Computed values

amorphous InGaZnO4 of low density (4.75 g/cm³), In atom (bonded to 5 O; 3.75 Å from the defect) at an O vacancy (charge 0; the missing O was bonded to 3 In and 1 Ga; nearest metals In at 1.6 Å, In at 2.2 Å, In at 2.5 Å, Ga at 2.6 Å and Zn at 3.4 Å) | HSE06 on r2SCAN geometries (remark: such values missed their lab check, which had only other elements; a learned potential made the glass) | quadrupole coupling C_Q of ¹¹⁵In: 280 MHz